{"formula": "Pb3Ni2Lu12", "sg": "I4/mmm", "xc": "DFT-r2SCAN", "average volume per atom [Å³/atom]": 25.8}
{"formula": "WTe2", "sg": "P21/m", "xc": "r2SCAN+D4", "calculated energy band gap [eV]": 0.00, "observed": "WTe2 (1T', 6-layer polytype): band gap = 0.06 eV (quantum spin Hall monolayer on bilayer graphene/6H-SiC, ARPES)"}
{"formula": "Mo2PtB2", "sg": "Immm", "xc": "DFT-PBE", "enthalpy of formation [eV/atom]": -0.36}
{"formula": "NbCs2Te3", "sg": "C2/m", "xc": "DFT-PBE", "ρ_calc [g/cc]": 4.65, "energy above the lowest-energy combination of other phases [meV per atom]": -18, "cohesive energy of the solid [eV/atom]": 3.41}